Within HISS, Sb_Si at the N_2O≡Si• dangling-bond site near the Si2N2O/Si(001) interface (depth in a-Si2N2O = 3.4 Å, relative to interface 2) (remark: one site in one model; not checked against measurements) is found to have a passivation reaction energy (negative if exothermic) exchanging atoms with rhombohedral Sb and Si (Fermi level at mid-gap of Si) of 3.11 eV.